Computed values

ωB97M(2) with measured sublimation enthalpies predicts that the reaction 1/2 [Al(N(CH3)2)3]2(g) + 1/4 [CuCl]4(g) → Cu(s) + Al(N(CH3)2)2Cl(g) + CH3NCH2(g) + 1/2 H2(g) (remark: the same calculation in ωB97M-V missed its lab check) has a reaction enthalpy at 298 K of 1.47 eV. ωB97M-V/SMD//B3LYP-D4 predicts that Si–N bond cleavage by aqueous H2F3⁻ in the silicon nitride cluster model Si(NHSiH3)F2-NHSiH3 (associative pathway, 3 additional explicit waters, etchant concentration 1 mol/L) (remark: this method missed its lab check; no saddle was found, so a constrained structure stands in for it) has a Gibbs energy of the fifth transition state relative to the separated reactants (Si-N breaks, 25 °C) of -33.3 kJ/mol.